- RhPtAl2 (Fm-3m): PBEsol+DMFT calculated band gap 0.00 eV
- TiCu5As (P4/mmm): PET-OMat-S (machine-learned potential) elastic constant C44 31.39 GPa, Poisson's ratio (Hill average) 0.426
- orthorhombic CaMgTi₄O₈ (No. 38): GFN1-xTB (tight binding) density of states within about 0.4 eV of the Fermi level 0.967 states/eV per atom
- hexagonal ordered NaSe₀.₅S₀.₅ (No. 186), (10-10)-plane biaxial strain: +1.6%: hybrid DFT (HSE06) lattice constant c 10.69 Å, density 2.676 g/cm³, mean distance to the nearest neighbour 2.604 Å, shortest distance from S to its first shell of neighbours 2.287 Å, longest distance from S to its first shell of neighbours 2.287 Å, strain normal to the (10-10) plane -1.075 %